Computed values

r²SCAN gives Ni5Ga3 (space group Cmmm) a bulk modulus K of 188 GPa.

r²SCAN gives Pa$_{3}$NbS$_{4}$ (space group R$\bar{3}$m) a bulk modulus K of 113 GPa.